Computed values

1. MgYAu2Zn2 (space group P-3m1), (11-20) surface, 6.7 Å film: HSEsol (remark: doubtful: it includes the strain energy of another functional's geometry) surface energy γ 1.33 J m⁻²